First-principles data

PW91 predicts that a free-standing 2D crystal of zinc bismuth telluride (ZnBi2Te4) [R-3m, rhombohedral] (layer number N = 1) has an ionization potential of 5.1 eV.
PBE+D3(BJ) gives Na3LiAgCl3Br2(100) surface [Imm2, orthorhombic] (film thickness 7.9 Å) an ionization potential of 5.5 eV.